DFT results

## HfRh3 in Pm-3m, (111) surface, 4.5 Å film
r2SCAN meta-GGA results
average distance from each atom to its closest neighbor: 2.635 Å
separation of the film's two opposite outermost atomic planes: 2.126 Å
shortest interatomic distance d$_{min}$: 2.635 Å

## PdPtGeSi (100) in Pmn2$_{1}$, #31, slab thickness = 3.6 Å
GGA-PBEsol results
average distance from each atom to its closest neighbor: 2.412 Å
separation of the film's two opposite outermost atomic planes: 2.883 Å
shortest interatomic distance d$_{min}$: 2.370 Å

## Mg2Cl3Br in P-6m2, (11-20) surface, 8.6 Å film
GGA-PBEsol results
average distance from each atom to its closest neighbor: 2.430 Å
separation of the film's two opposite outermost atomic planes: 7.819 Å
shortest interatomic distance d$_{min}$: 2.323 Å

## Sn$_{4}$Ni$_{3}$ (001) in C2/m, #12, slab thickness = 10.0 Å
GGA-PBEsol results
average distance from each atom to its closest neighbor: 2.535 Å
separation of the film's two opposite outermost atomic planes: 8.109 Å
shortest interatomic distance d$_{min}$: 2.465 Å

## TiGeSi in C2/c, (010) surface, 4.2 Å film
GGA-PBEsol results
average distance from each atom to its closest neighbor: 2.527 Å
separation of the film's two opposite outermost atomic planes: 3.318 Å
shortest interatomic distance d$_{min}$: 2.474 Å

## Ga$_{8}$ZnPt (010) in C222, #21, slab thickness = 17.3 Å
GGA-PBE results
average distance from each atom to its closest neighbor: 2.583 Å
separation of the film's two opposite outermost atomic planes: 14.47 Å
shortest interatomic distance d$_{min}$: 2.560 Å

## face-centered cubic indium (111), slab thickness = 10.7 Å
DFT-LDA results
average distance from each atom to its closest neighbor: 3.185 Å
separation of the film's two opposite outermost atomic planes: 7.743 Å
shortest interatomic distance d$_{min}$: 3.161 Å

## Al6SbP2As3 in P31m, (10-10) surface, 12.0 Å film
GGA-PBEsol results
average distance from each atom to its closest neighbor: 2.398 Å
separation of the film's two opposite outermost atomic planes: 10.58 Å
shortest interatomic distance d$_{min}$: 2.296 Å